## a-InZnO (In:Zn = 1:1), Zn atom (neighbours O at 1.89, 1.93 and 1.99 Å; H at 1.66 Å; nearest metal Zn at 2.95 Å; 1.66 Å from the defect) at interstitial H (charge -1; as H on metal; nearest metals Zn at 1.7 Å, In at 1.9 Å, Zn at 2.5 Å, Zn at 3.2 Å and In at 3.3 Å)
LAK on r2SCAN geometries results
remark: such values missed their lab check; a learned potential made the glass; usually not the lowest form at this charge
C_Q(⁶⁷Zn): 20.8 MHz
quadrupolar asymmetry parameter η_Q: 0.46

## underdense amorphous InGaZnO4 of density 5.53 g/cm³, Zn atom (bonded to 4 O; 3.47 Å from the defect) at an O vacancy holding two H (charge 0; as two H on metals; the missing O was bonded to 1 In and 2 Ga; nearest metals Ga at 1.6 Å, In at 2.2 Å, Ga at 2.5 Å, Zn at 2.9 Å and Ga at 3.6 Å)
r²SCAN results
remark: such values missed their lab check; a learned potential made the glass
C_Q(⁶⁷Zn): -13.5 MHz
quadrupolar asymmetry parameter η_Q: 0.54

## amorphous In-Zn oxide (In:Zn = 1:2), Zn atom (bonded to 4 O at 1.95 to 2.26 Å), defect-free, quenched sample 2
LAK on r2SCAN geometries results
remark: such values missed their lab check; a learned potential made the glass
C_Q(⁶⁷Zn): 31.4 MHz

## amorphous In-Ga-Zn oxide (In:Ga:Zn = 2:3:1), Zn atom (bonded to 4 O; 3.79 Å from the defect) at interstitial H (charge -1; as H on metal; nearest metals Ga at 1.5 Å, Ga at 1.9 Å, Ga at 3.1 Å, Ga at 3.6 Å and In at 3.8 Å)
HSE06 on r2SCAN geometries results
remark: such values missed their lab check; a learned potential made the glass; usually not the lowest form at this charge; includes a lasting rearrangement of the glass
C_Q(⁶⁷Zn): 12.3 MHz

## a-InZnO (In:Zn = 1:5), Zn atom (bonded to 3 O; to 4 O without the defect; 2.80 Å from the defect) at an O vacancy holding one H (charge +1; as H on metal; the missing O was bonded to 4 Zn; nearest metals Zn at 1.9 Å, Zn at 2.0 Å, Zn at 2.0 Å, Zn at 2.8 Å and Zn at 3.1 Å)
LAK on r2SCAN geometries results
remark: such values missed their lab check; a learned potential made the glass
C_Q(⁶⁷Zn): 54.3 MHz

## amorphous mixed oxide of indium, gallium and zinc in the atomic proportions 4:2:3, Zn atom (bonded to 4 O; 3.17 Å from the defect) at interstitial H (charge +1; as a hydroxyl; nearest metals Zn at 2.4 Å, In at 2.5 Å, Zn at 2.6 Å, In at 2.7 Å and Ga at 3.0 Å)
LAK on r2SCAN geometries results
remark: such values missed their lab check; a learned potential made the glass
C_Q(⁶⁷Zn): -14.2 MHz

## amorphous Ga-Zn oxide (Ga:Zn = 1:2), Zn atom (bonded to 4 O; 3.96 Å from the defect) at interstitial H (charge -1; as a hydroxyl; nearest metals Zn at 2.5 Å, Zn at 2.7 Å, Zn at 2.8 Å, Ga at 2.9 Å and Ga at 3.0 Å)
r²SCAN results
remark: such values missed their lab check; a learned potential made the glass; it may ionize in a larger cell; metals trap two of the electrons, and in HSE06 such forms are almost never as stable as charge +1
C_Q(⁶⁷Zn): 18.8 MHz
quadrupolar asymmetry parameter η_Q: 0.72

## a-GaZnO (Ga:Zn = 2:1), Zn atom (bonded to 4 O; 3.85 Å from the defect) at an O vacancy holding one H (charge -1; as H on metal; the missing O was bonded to 2 Ga and 2 Zn; nearest metals Ga at 1.1 Å, Ga at 1.7 Å, Zn at 2.5 Å, Ga at 3.2 Å and Zn at 3.4 Å)
HSE06 on r2SCAN geometries results
remark: such values missed their lab check; a learned potential made the glass; metals trap two of the electrons, and in HSE06 such forms are almost never as stable as charge +1; includes a lasting rearrangement of the glass
C_Q(⁶⁷Zn): 38.1 MHz

## amorphous mixed oxide of indium, gallium and zinc in the atomic proportions 1:4:1, Zn atom (bonded to 4 O at 1.86 to 2.01 Å), defect-free, quenched sample 1
r2SCAN with semicore states results
remark: such values missed their lab check; a learned potential made the glass
C_Q(⁶⁷Zn): -23.4 MHz

## amorphous mixed oxide of indium, gallium and zinc in the atomic proportions 5:1:6, Zn atom (bonded to 4 O; to 5 O without the defect; 3.97 Å from the defect) at an O vacancy holding one H (charge +1; as H on metal; the missing O was bonded to 1 In, 1 Ga and 2 Zn; nearest metals Zn at 1.9 Å, In at 2.0 Å, Ga at 2.9 Å, Zn at 3.5 Å and Zn at 3.6 Å)
HSE06 on r2SCAN geometries results
remark: such values missed their lab check; a learned potential made the glass; includes a lasting rearrangement of the glass
C_Q(⁶⁷Zn): 26.3 MHz

## a-GaZnO (Ga:Zn = 1:5), Zn atom (bonded to 4 O; 3.01 Å from the defect) at interstitial H (charge +1; as a hydroxyl; nearest metals Zn at 2.3 Å, Zn at 2.4 Å, Zn at 2.5 Å, Zn at 2.7 Å and Zn at 3.0 Å)
HSE06 on r2SCAN geometries results
remark: such values missed their lab check; a learned potential made the glass
C_Q(⁶⁷Zn): 23.4 MHz

## a-InZnO (In:Zn = 1:3), Zn atom (bonded to 4 O at 1.92 to 2.08 Å), defect-free, quenched sample 1
HSE06 on r2SCAN geometries results
remark: such values missed their lab check; a learned potential made the glass
C_Q(⁶⁷Zn): 24.9 MHz

## amorphous mixed oxide of indium, gallium and zinc in the atomic proportions 2:1:2, Zn atom (bonded to 4 O; 3.86 Å from the defect) at an O vacancy holding one H (charge -1; as H on metal; the missing O was bonded to 3 In and 1 Ga; nearest metals Ga at 1.6 Å, In at 2.2 Å, In at 2.4 Å, In at 2.5 Å and Ga at 3.4 Å)
HSE06 on r2SCAN geometries results
remark: such values missed their lab check; a learned potential made the glass; the structure isn't a minimum in HSE06; it may ionize in a larger cell; metals trap two of the electrons, and in HSE06 such forms are almost never as stable as charge +1
C_Q(⁶⁷Zn): -33.2 MHz

## amorphous mixed oxide of indium, gallium and zinc in the atomic proportions 1:3:6, Zn atom (bonded to 4 O; 2.47 Å from the defect) at an O vacancy holding two H (charge +2; as one H on metal and a hydroxyl; the missing O was bonded to 1 Ga and 3 Zn; nearest metals Ga at 1.8 Å, Zn at 2.1 Å, Zn at 2.3 Å, Zn at 2.8 Å and Zn at 3.3 Å)
HSE06 on r2SCAN geometries results
remark: such values missed their lab check; a learned potential made the glass; the structure isn't a minimum in HSE06
C_Q(⁶⁷Zn): -29.5 MHz

## amorphous mixed oxide of indium, gallium and zinc in the atomic proportions 2:1:1, Zn atom (bonded to 4 O at 1.91 to 2.21 Å), defect-free, quenched sample 5
LAK on r2SCAN geometries results
remark: such values missed their lab check; a learned potential made the glass
C_Q(⁶⁷Zn): 30.7 MHz

## amorphous mixed oxide of indium, gallium and zinc in the atomic proportions 3:1:2, Zn atom (bonded to 5 O; 3.74 Å from the defect) at an O vacancy (charge 0; the missing O was bonded to 3 In; nearest metals In at 1.8 Å, In at 1.8 Å, In at 2.1 Å, Ga at 3.6 Å and Zn at 3.7 Å)
LAK on r2SCAN geometries results
remark: such values missed their lab check; a learned potential made the glass
C_Q(⁶⁷Zn): 12.6 MHz

## a-GaZnO (Ga:Zn = 5:1), Zn atom (neighbours O at 1.94, 2.01, 2.06, 2.10 and 2.22 Å; nearest metal Zn at 2.79 Å; 2.58 Å from the defect) at interstitial H (charge +1; as a hydroxyl; nearest metals Ga at 2.5 Å, Zn at 2.6 Å, Ga at 2.8 Å, Ga at 3.4 Å and Zn at 3.5 Å)
r²SCAN results
remark: such values missed their lab check; a learned potential made the glass; includes a lasting rearrangement of the glass
C_Q(⁶⁷Zn): 13.7 MHz
quadrupolar asymmetry parameter η_Q: 0.60

## amorphous In-Ga-Zn oxide (In:Ga:Zn = 2:2:1), Zn atom (bonded to 4 O; 2.56 Å from the defect) at interstitial H (charge -1; as a hydroxyl; nearest metals Ga at 2.4 Å, Zn at 2.6 Å, Zn at 2.6 Å, In at 2.8 Å and Ga at 2.9 Å)
HSE06 on r2SCAN geometries results
remark: such values missed their lab check; a learned potential made the glass; it may ionize in a larger cell; metals trap two of the electrons, and in HSE06 such forms are almost never as stable as charge +1; the sign means little, as η is near 1
C_Q(⁶⁷Zn): -14.6 MHz

## a-GaZnO (Ga:Zn = 1:1), Zn atom (bonded to 4 O; 3.55 Å from the defect) at an O vacancy (charge +2; the missing O was bonded to 1 Ga and 3 Zn; nearest metals Ga at 2.1 Å, Zn at 2.2 Å, Zn at 2.2 Å, Zn at 2.2 Å and Ga at 3.0 Å)
HSE06 on r2SCAN geometries results
remark: such values missed their lab check; a learned potential made the glass; includes a lasting rearrangement of the glass
C_Q(⁶⁷Zn): 27.9 MHz

## amorphous mixed oxide of indium, gallium and zinc in the atomic proportions 1:1:4, Zn atom (bonded to 4 O; 3.37 Å from the defect) at an O vacancy (charge 0; the missing O was bonded to 1 Ga and 2 Zn; nearest metals Ga at 1.5 Å, Zn at 1.7 Å, Zn at 1.7 Å, Zn at 3.4 Å and Zn at 3.4 Å)
HSE06 on r2SCAN geometries results
remark: such values missed their lab check; a learned potential made the glass
C_Q(⁶⁷Zn): -19.7 MHz

## amorphous In-Ga-Zn oxide (In:Ga:Zn = 1:2:1), Zn atom (bonded to 4 O; to 5 O without the defect; 2.17 Å from the defect) at an O vacancy (charge +2; the missing O was bonded to 2 Ga and 1 Zn; nearest metals Zn at 2.2 Å, Ga at 2.3 Å, Ga at 2.6 Å, Zn at 3.3 Å and Zn at 3.5 Å)
LAK on r2SCAN geometries results
remark: such values missed their lab check; a learned potential made the glass
C_Q(⁶⁷Zn): -25.8 MHz

## amorphous mixed oxide of indium, gallium and zinc in the atomic proportions 1:3:2, Zn atom (bonded to 5 O; 3.87 Å from the defect) at an O vacancy (charge +2; the missing O was bonded to 1 In, 1 Ga and 1 Zn; nearest metals Zn at 1.7 Å, Ga at 2.0 Å, In at 2.3 Å, Ga at 2.6 Å and Ga at 2.8 Å)
LAK on r2SCAN geometries results
remark: such values missed their lab check; a learned potential made the glass
C_Q(⁶⁷Zn): -21.2 MHz

## amorphous mixed oxide of indium, gallium and zinc in the atomic proportions 1:1:2, Zn atom (neighbours O at 1.93, 1.96, 2.00 and 2.02 Å; nearest metal Zn at 2.92 Å; 3.73 Å from the defect) at interstitial H (charge +1; as a hydroxyl; nearest metals Zn at 2.2 Å, Zn at 2.4 Å, Zn at 2.5 Å, Ga at 2.5 Å and In at 2.7 Å)
HSE06 on r2SCAN geometries results
remark: such values missed their lab check; a learned potential made the glass
C_Q(⁶⁷Zn): -19.9 MHz
quadrupolar asymmetry parameter η_Q: 0.83

## amorphous mixed oxide of indium, gallium and zinc in the atomic proportions 4:1:1, Zn atom (bonded to 4 O and 1 H; to 4 O without the defect; 2.01 Å from the defect) at interstitial H (charge -1; as H on metal; nearest metals In at 1.9 Å, Zn at 2.0 Å, In at 2.0 Å, Ga at 3.2 Å and In at 3.5 Å)
LAK on r2SCAN geometries results
remark: such values missed their lab check; a learned potential made the glass; usually not the lowest form at this charge
C_Q(⁶⁷Zn): -16.7 MHz